Calculated properties

ωB97X-D3(BJ) run on gaseous WF6(SMe2)⁺, doublet, in loosely held pieces, cation of: (dimethyl sulfide)hexafluorotungsten finished: shortest W–F distance = 1.815 angstrom, r(W-S) = 3.994 angstrom
HSE06 + Boltzmann transport with a constant mean free path run on LuNiAl2 (Cmcm), r2SCAN structure, axes a < c < b (remark: the same calculation in r2SCAN missed its lab check; a component's sign depends on the scattering that is assumed; so anisotropic that a polycrystal's value can lie far from the mean) finished: low-field ordinary Hall constant at 295 K for a field applied along the a direction (positive if hole-like) = 1.72 ×10⁻¹⁰ m³/C, ordinary Hall coefficient R_0 at 295 K in a weak field parallel to b (negative for electron-like carriers) = 4.27 ×10⁻¹⁰ m³/C, low-field ordinary Hall coefficient R_H at 295 K for B ∥ c = 2.44 ×10⁻¹⁰ m³/C, low-field ordinary Hall constant at 295 K, averaged over field directions (positive if hole-like) = 2.81 ×10⁻¹⁰ m³/C
transition-state theory on r2SCAN+rVV10 run on amorphous SiO₂ with 4.1 OH/nm², methoxo(methyl)bis(methylcyclopentadienyl)hafnium adsorbed on a full inhibitor layer of butylphosphonic acid (bound by BuPO3H2 + OH* → PC4H10O3* + H2O; 3.4 per nm²), less one molecule per cell,, 10 Pa gas pressure, 1.45 nm² cell (remark: not checked against measurements; a better pose may have been missed; one patch of a glass that a learned potential made; the slab has a lower form; with estimated vibrations) finished: log10 θ_eq of the intact molecule at 250 °C, neglecting reactions = -7.6
LAK on r2SCAN geometries run on a-InGaZnO₄ at a low density of 4.75 g/cm³, O atom (bonded to 1 In, 1 Ga and 1 Zn; 3.75 Å from the defect) at an O vacancy holding one H (charge +1; as H on metal; the missing O was bonded to 1 In and 3 Zn; nearest metals Zn at 1.9 Å, In at 1.9 Å, Zn at 2.0 Å, Zn at 3.1 Å and Zn at 3.2 Å) (remark: such values missed their lab check; a learned potential made the glass) finished: ¹⁷O quadrupole coupling constant (C_Q) = 4.05 MHz
rev-vdW-DF2 run on Si-terminated C54-TiSi₂(111) with an adlayer of SiF, simulation cell of 1.36 nm² in the surface plane (remark: not checked against measurements) finished: mean formation energy per adsorbate at 0.7 per nm², referenced to HF(g), SiH₄(g) and H₂(g) = -1.20 eV, mean formation energy per adsorbate at 8.8 per nm², referenced to HF(g), SiH₄(g) and H₂(g) = -1.52 eV
r2SCAN run on fluorinated α-Al2O3(0001), with 15.3 bridging F per nm², recoil ejection of F from the surface, primary knock-on atom F in the topmost position, 2 F–Al bonds to the slab, directed along the normal toward vacuum, 1.37 nm² cell, 0 K (remark: not checked against measurements) finished: energy required to fully detach neutral F without re-optimisation of any atomic positions = 7.85 eV
a mean-field microkinetic model on r2SCAN+rVV10//rev-vdW-DF2 (worse than guessing on published processes) run on Ir(CH2CHCHCH2)Cp/N₂H₄ thermal ALD process for Ir on Ir(211), doses: 10 Pa for 2 s then 100 Pa for 10 s, with 5 s purges (remark: this model missed its lab check; every site acts as a step edge in the model; the precursor already loosens a ligand as it lands; the model has no sink for the precursor's carbon, so any that stays limits growth; no growth of Ir, with solid C favoured; that may be false, as this functional puts deposition too far uphill; not yet steady; a gap in growth may be false, as a full layer can jam in the model) finished: net growth per cycle (GPC) of Ir at 300 °C = 0.14 atoms/nm²
detailed balance with unit sticking on optB88-vdW//rev-vdW-DF2 run on CH2NCCH adsorbed on Ru(10-11) (remark: the same calculation in rev-vdW-DF2 missed its lab check on binding energies) finished: log10(k_d/s⁻¹) for desorption at 200 °C = -26.8, log10(k_d/s⁻¹) for desorption at 300 °C = -18.7, log10(k_d/s⁻¹) for desorption at 400 °C = -13.1
transition-state theory on r2SCAN+rVV10 run on bare Mo(110), reaction [C5H7O2]* + Ru(tmm)(CO)3 → [C5H7O2]Ru(tmm)(CO)2* + CO (Ru(tmm)(CO)3 = tricarbonyl(trimethylenemethane)ruthenium) at a full inhibitor layer of acetylacetone (enol) (bound by Hacac → C5H7O2* + ½ H2; 3.3 per nm²), less one molecule per cell,, 1.54 nm² cell, gas at 10 Pa (remark: not checked against measurements; from a constrained structure, not a true saddle; the constraint may raise the top; with estimated vibrations) finished: common logarithm of the net per-site reaction rate in s⁻¹ at 150 °C, competition from other reactions ignored = -7.1, common logarithm of the net per-site reaction rate in s⁻¹ at 250 °C, competition from other reactions ignored = -6.3, common logarithm of the net per-site reaction rate in s⁻¹ at 350 °C, competition from other reactions ignored = -5.7
r2SCAN ΔSCF run on amorphous GaZnO_x (Ga/Zn = 1/5), O atom (neighbours Zn at 1.93 Å (which has 4 O), Zn at 1.97 Å (4 O), Zn at 2.02 Å (4 O), Zn at 2.05 Å (4 O)), quenched, defect-free, sample ID 2 (remark: not checked against measurements; a learned potential made the glass) finished: O 1s core-level shift (CLS) from the mean O binding energy in the pristine film = 0.47 eV
HISS run on O vacancy near the interface of SiO₂ on Si₃N₄, site in the amorphous SiO₂ film, 1.4 Å off interface 2, CN = 2 (Si) (remark: one site in one model; the defect moves or rebonds away from this site; the same calculation in HSE06 missed its lab check) finished: +2/0 CTL referenced to the VBM of amorphous Si₃N₄ = 0.83 eV
r2SCAN run on H interstitial in amorphous In-Zn-O (In:Zn = 5:1), E_F − E_CBM = 0, Δμ = 0 with respect to ½H₂ (remark: a learned potential made the glass; the activation energy is too high, to judge by measurements) finished: standard deviation over samples of the minimum E_form plus long-range migration barrier, charge state +1 = 0.10 eV
RPBE//r2SCAN+rVV10 run on otherwise H-covered Si(001)-2×1 with unrebonded SB steps, reaction SiH2CH3* + H* → SiH2* + CH4(g) (elimination from an adsorbed fragment; the group's CH3 leaves with the other site's H) at two neighbouring atoms of a step's edge (Si-SiH2CH3 and Si-H), 4.73 nm² cell (remark: not checked against measurements) finished: reaction energy including product desorption, at the best site found = 0.47 eV
r2SCAN-D4//ωB97X-D3(BJ) run on gas-phase DEA reaction GeHBr₂ + e⁻ → GeBr₂⁻ + H (remark: not checked against measurements) finished: reaction threshold energy from thermochemistry at 0 K = -0.24 eV
r2SCAN run on oxygen vacancy in amorphous In–Ga–Zn–O (In:Ga:Zn = 1:3:6), E_F − E_CBM = 0, Δμ = 0 with respect to ½O₂ (remark: a learned potential made the glass; not checked against measurements) finished: site-to-site standard deviation of the formation energy in charge state +2 = 0.61 eV
DD-PBE0 on r2SCAN geometries run on one additional Al atom in an sp²-bonded amorphous BN network, total charge +1, sample mean over the set of cells (remark: not checked against measurements; the glass is a bond-switching model; an electronic state is unsure; may be too low, as a lower state was found; a lower path may be missing) finished: activation barrier for moving 10 Å from the ground-state site = 5.20 eV